First-principles data

Crystal & Space group & System & Functional & Remark & Result & observed \\
\hline
tetragonal strontium titanate & I4/mcm & - & DFT (r2SCAN) & - & lowest optical phonon at the zone centre (negative if imaginary) -86.24 cm⁻¹ & - \\
ordered Sn$_{0.375}$Ge$_{0.625}$ & P3m1 & under an applied pressure of 2 GPa & DFT (PBEsol) & - & volume 26.2 Å³ per atom & - \\
yttrium lutetium tantalum oxide (YLuTa$_{2}$O$_{8}$) & C2 & uniaxially strained by +2% along [010] & PBE0@PBE & - & calculated band gap 6.71 eV & - \\
hcp silver & - & - & MACE-MPA-0 (machine-learned potential) & - & shear modulus (Hill average) 27.51 GPa; Young's modulus (Hill average) 74.02 GPa; elastic constant C11 119.4 GPa; elastic constant C12 69.78 GPa; elastic constant C13 49.57 GPa; elastic constant C33 141.8 GPa & Ag (Fm-3m): shear modulus = 28 GPa (approximate), Young's modulus = 83 GPa (polycrystal, annealed, commercial purity) \\
Mn$_{2}$Ho$_{3}$Te$_{3}$Se$_{4}$ & P6$_{3}$ & - & DFT (PBE) & - & lattice constant a 10.35 Å; lattice constant c 6.729 Å & - \\
IrNi3Si4 & R3 & - & PET-OMat-S (machine-learned potential) & - & formation energy -0.45 eV per atom & - \\
gallium bismuth oxide (GaBiO$_{4}$) & P3$_{1}$21 & - & DFT (PBEsol) & doubtful: it includes the strain energy of another functional's geometry & formation energy -0.93 eV per atom & - \\
TaW2SiGe5 & Cm & - & DFT (PBE) & - & density of states within about 0.2 eV of the Fermi level 0.314 states/eV per atom & - \\